silver–iodine neutral-atom pair in isolation, lowest electronic state found, spin-unrestricted | scalar-relativistic MP2 (remark: less sure, as one determinant describes the pair poorly; unlike r2SCAN's) | net number of unpaired electrons at 0.9 Å: 2
strontium–lanthanum neutral-atom pair in isolation, lowest electronic state found, spin-unrestricted | scalar-relativistic r2SCAN (remark: spin-contaminated, so the true ground state's may differ) | net number of unpaired electrons at 2.4 Å: 3 | net number of unpaired electrons at 2.6 Å: 3 | net number of unpaired electrons at 2.8 Å: 3 | net number of unpaired electrons at 3 Å: 3
silicon–argon neutral-atom pair in isolation, lowest electronic state found, spin-unrestricted | scalar-relativistic ωB97M-V (remark: unlike r2SCAN's) | net number of unpaired electrons at 0.45 Å: 2 | net number of unpaired electrons at 0.5 Å: 2 | net number of unpaired electrons at 0.6 Å: 2 | net number of unpaired electrons at 0.7 Å: 2 | net number of unpaired electrons at 0.8 Å: 2
an isolated pair of neutral N and Lu atoms, lowest electronic state found, spin-unrestricted | scalar-relativistic r2SCAN | net number of unpaired electrons at 1.4 Å: 2
an isolated pair of neutral Ca and Hg atoms, lowest electronic state found, spin-unrestricted | scalar-relativistic ωB97M-V (remark: unlike r2SCAN's) | net number of unpaired electrons at 2.2 Å: 0.00 | net number of unpaired electrons at 2.4 Å: 0.00
calcium–antimony neutral-atom pair in isolation, lowest electronic state found, spin-unrestricted | scalar-relativistic Hartree-Fock (remark: unlike r2SCAN's) | net number of unpaired electrons at 0.25 Å: 3 | net number of unpaired electrons at 0.3 Å: 3 | net number of unpaired electrons at 0.45 Å: 3
iron–molybdenum neutral-atom pair in isolation, lowest electronic state found, spin-unrestricted | scalar-relativistic MP2 (remark: less sure, as one determinant describes the pair poorly; unlike r2SCAN's) | net number of unpaired electrons at 1.1 Å: 2 | net number of unpaired electrons at 1.5 Å: 0.00 | net number of unpaired electrons at 1.6 Å: 0.00
carbon–silicon neutral-atom pair in isolation, lowest electronic state found, spin-unrestricted | scalar-relativistic LDA (remark: unlike r2SCAN's) | net number of unpaired electrons at 0.125 Å: 0.00 | net number of unpaired electrons at 1.4 Å: 0.00
an isolated pair of neutral Br and Sr atoms, lowest electronic state found, spin-unrestricted | scalar-relativistic MP2 (remark: unlike r2SCAN's) | net number of unpaired electrons at 1.3 Å: 1
chromium–iridium neutral-atom pair in isolation, lowest electronic state found, spin-unrestricted | scalar-relativistic CCSD(T) (remark: unlike r2SCAN's) | net number of unpaired electrons at 0.5 Å: 1
sodium–cadmium neutral-atom pair in isolation, lowest electronic state found, spin-unrestricted | scalar-relativistic ωB97M-V (remark: unlike r2SCAN's) | net number of unpaired electrons at 0.8 Å: 1
an isolated pair of neutral Si and Kr atoms, lowest electronic state found, spin-unrestricted | scalar-relativistic Hartree-Fock (remark: unlike r2SCAN's) | net number of unpaired electrons at 0.7 Å: 2
tellurium–platinum neutral-atom pair in isolation, lowest electronic state found, spin-unrestricted | scalar-relativistic r2SCAN | net number of unpaired electrons at 1.5 Å: 2 | net number of unpaired electrons at 1.6 Å: 2 | net number of unpaired electrons at 1.8 Å: 2 | net number of unpaired electrons at 2 Å: 2 | net number of unpaired electrons at 2.2 Å: 2
argon–lanthanum neutral-atom pair in isolation, lowest electronic state found, spin-unrestricted | scalar-relativistic PBE0 (remark: unlike r2SCAN's) | net number of unpaired electrons at 0.3 Å: 3 | net number of unpaired electrons at 0.35 Å: 3 | net number of unpaired electrons at 1.2 Å: 3 | net number of unpaired electrons at 3 Å: 1 | net number of unpaired electrons at 3.25 Å: 1 | net number of unpaired electrons at 3.5 Å: 1
oxygen–argon neutral-atom pair in isolation, lowest electronic state found, spin-unrestricted | scalar-relativistic Hartree-Fock (remark: unlike r2SCAN's) | net number of unpaired electrons at 0.15 Å: 0.00 | net number of unpaired electrons at 0.2 Å: 0.00 | net number of unpaired electrons at 0.25 Å: 0.00 | net number of unpaired electrons at 0.3 Å: 0.00 | net number of unpaired electrons at 0.35 Å: 0.00 | net number of unpaired electrons at 1.8 Å: 2
lanthanum–tantalum neutral-atom pair in isolation, lowest electronic state found, spin-unrestricted | scalar-relativistic ωB97M-V (remark: unlike r2SCAN's) | net number of unpaired electrons at 1.5 Å: 2 | net number of unpaired electrons at 1.6 Å: 2 | net number of unpaired electrons at 1.8 Å: 2
an isolated pair of neutral Al and Se atoms, lowest electronic state found, spin-unrestricted | scalar-relativistic CCSD(T) (remark: unlike r2SCAN's) | net number of unpaired electrons at 0.3 Å: 1 | net number of unpaired electrons at 0.35 Å: 1
boron–barium neutral-atom pair in isolation, lowest electronic state found, spin-unrestricted | scalar-relativistic r2SCAN | net number of unpaired electrons at 1.6 Å: 1 | net number of unpaired electrons at 1.8 Å: 1 | net number of unpaired electrons at 2 Å: 3 | net number of unpaired electrons at 2.2 Å: 3
zirconium–cadmium neutral-atom pair in isolation, lowest electronic state found, spin-unrestricted | scalar-relativistic CCSD(T) (remark: unlike r2SCAN's) | net number of unpaired electrons at 0.5 Å: 4 | net number of unpaired electrons at 2.8 Å: 2
an isolated pair of neutral Mn and Rh atoms, lowest electronic state found, spin-unrestricted | scalar-relativistic MP2 (remark: less sure, as one determinant describes the pair poorly; unlike r2SCAN's) | net number of unpaired electrons at 1.5 Å: 0.00
cesium–mercury neutral-atom pair in isolation, lowest electronic state found, spin-unrestricted | scalar-relativistic Hartree-Fock (remark: unlike r2SCAN's) | net number of unpaired electrons at 0.45 Å: 3 | net number of unpaired electrons at 0.7 Å: 5
gallium–cadmium neutral-atom pair in isolation, lowest electronic state found, spin-unrestricted | scalar-relativistic r2SCAN | net number of unpaired electrons at 0.3 Å: 1 | net number of unpaired electrons at 0.35 Å: 1 | net number of unpaired electrons at 0.4 Å: 1 | net number of unpaired electrons at 0.45 Å: 1 | net number of unpaired electrons at 0.5 Å: 1 | net number of unpaired electrons at 0.6 Å: 1
arsenic–thallium neutral-atom pair in isolation, lowest electronic state found, spin-unrestricted | scalar-relativistic r2SCAN | net number of unpaired electrons at 1.5 Å: 0.00 | net number of unpaired electrons at 1.6 Å: 0.00 | net number of unpaired electrons at 1.8 Å: 0.00 | net number of unpaired electrons at 2 Å: 0.00 | net number of unpaired electrons at 2.2 Å: 2 | net number of unpaired electrons at 2.4 Å: 2
fluorine–lutetium neutral-atom pair in isolation, lowest electronic state found, spin-unrestricted | scalar-relativistic ωB97M-V (remark: unlike r2SCAN's) | net number of unpaired electrons at 0.45 Å: 2 | net number of unpaired electrons at 0.5 Å: 2 | net number of unpaired electrons at 0.6 Å: 2 | net number of unpaired electrons at 0.7 Å: 2